Computed values

Within r²SCAN shifted to the HSE06 gap, NaLiZn2F8 in C2/m, #12 is found to have a calculated onset above band gap of 0.13 eV, an onset of direct absorption at 10 per μm of 2.36 eV, a direct absorption at 589 nm of 0.00 per μm and an efficiency of an ideal solar cell 0.5 μm thick by direct absorption of 15.2 %.
Rb4BiPu3O12 in I4/mmm, #139 was studied in r2SCAN, where its electron mass (in the ab plane) equals 0.84 m_e and its electron mass (along c) equals 1.8 m_e.
Ca3ZnN in Pm-3m, #221 was studied in r2SCAN, where its shear modulus equals 42.7 GPa, its Young's modulus equals 100 GPa, its Poisson ratio equals 0.17, its density equals 2.87 g/cm³, its hydrostatic bulk modulus equals 51.3 GPa and its universal anisotropy index equals 0.00.
Within r²SCAN+U, MgZn2Cr3O8 in R-3m, #166 is found to have an electrons per atom (filled shells, Zn 3d) of 9.9, a band centre from the Fermi level (filled shells, Zn 3d) of -5.19 eV, an electrons per atom (filled shells, Cr 3d) of 4.0, a band centre from the Fermi level (filled shells, Cr 3d) of -2.61 eV, an electrons per atom (filled shells, O 2p) of 5.1 and a band centre from the Fermi level (filled shells, O 2p) of -3.67 eV.
Within r2SCAN, Ag2AuZn4 in Cmmm is found to have a shear modulus of 34.9 GPa, a Young's modulus of 94.0 GPa, a Poisson ratio of 0.35, a density of 9.63 g/cm³, a hydrostatic bulk modulus of 102 GPa and a universal anisotropy index of 1.2.
Within r2SCAN, SmAsSe in P4/nmm, #129 is found to have a states at the Fermi level per eV per atom of its element (Sm 5d) of 0.041, a states at the Fermi level per eV per atom of its element (As 4s) of 0.020, a states at the Fermi level per eV per atom of its element (As 4p) of 0.17 and a states at the Fermi level per eV per atom of its element (Se 4p) of 0.17.
CoNi14Pt in Amm2 was studied in r2SCAN, where its energy of formation equals 0.00 eV/atom.
Lu(ClO4)3·3H2O in P-1, #2 was studied in r²SCAN+rVV10, where its energy above hull equals 58 meV/atom, its cohesive energy equals 3.42 eV/atom and its density equals 3.19 g/cm³.